Computed values

Calculations on Hf₅CuSn₃ (P6₃/mcm, no. 193) with r²SCAN yield a formation energy of -0.43 eV/atom.
With r²SCAN+U+rVV10, we obtain for MgTiCl₆ (P3̄1m, no. 162) a formation energy of -1.82 eV/atom.
With r²SCAN+rVV10, we obtain for Tl₄BaTe₃ (P4/ncc, no. 130) a formation energy of -0.78 eV/atom.
Calculations on Ti₉O₂N₄ (P3̄c1, no. 165) with r²SCAN yield a formation energy of -1.85 eV/atom.
With r²SCAN, we obtain for LaAu₂Hg₃ (P6/mmm, no. 191) a formation energy of -0.33 eV/atom.
With r²SCAN+rVV10, we obtain for ordered InTe₀.₁₂₅S₀.₈₇₅ (R3m, no. 160) a formation energy of -0.65 eV/atom.
Calculations on Cu₃Ga (P6₃/mmc, no. 194) with r²SCAN yield a formation energy of -0.10 eV/atom.
With HSE06+D3, we obtain for SF4 (Fdd2) a formation energy of -1.70 eV/atom.
With r²SCAN, we obtain for Mn₆MoO₁₂ (R3̄, no. 148) a formation energy of -2.03 eV/atom.
With vdW-DF-cx, we obtain for YAlC (Cmcm) a formation energy of -0.51 eV/atom.
Calculations on NaBiMo2O6 (Fm-3m) with r²SCAN yield a formation energy of -1.74 eV/atom.
With HSE06, we obtain for KYMg₄S₆ (R3̄m, no. 166) a formation energy of -1.72 eV/atom.
Calculations on ordered Au₃Sn₀.₅Ge₁.₅Si₃P₆ (R3m, no. 160) with r²SCAN yield a formation energy of -0.16 eV/atom.
Calculations on Sr₂CuNb₅O₁₀ (Pma2, no. 28) with r²SCAN yield a formation energy of -2.67 eV/atom.
Calculations on Zn₃Si₂O₇ (C222₁, no. 20) with r²SCAN yield a formation energy of -2.31 eV/atom.
With r²SCAN, we obtain for Li5MgZnAs3 (P63mc) a formation energy of -0.77 eV/atom.
Experimentally, Li2Te (Fm-3m) has a formation enthalpy of -355.64 kJ/mol (298.15 K). With r²SCAN+D4, we obtain for lithium telluride (P6₃/mmc, no. 194) a formation energy of -1.08 eV/atom.
Calculations on ordered Cd₀.₂Zn₀.₈O (P4̄m2, no. 115) with HSE06 yield a formation energy of -1.41 eV/atom.
Calculations on CaNi₂O₄ (Pbcm, no. 57) with r²SCAN yield a formation energy of -1.70 eV/atom.
With rev-vdW-DF2, we obtain for CaHf2O2N2 (R-3m) a formation energy of -2.51 eV/atom.
Calculations on Al₃Ti₄N₇ (P3m1, no. 156) with r²SCAN yield a formation energy of -1.69 eV/atom.
Calculations on Ba₄SrFeSb₂O₁₂ (R3̄m, no. 166) with r²SCAN+U yield a formation energy of -2.48 eV/atom.
With PBEsol, we obtain for ZrCoP (Pnma) a formation energy of -1.28 eV/atom.
Calculations on SrAcGaTiO₆ (F4̄3m, no. 216) with PBE0 yield a formation energy of -3.06 eV/atom.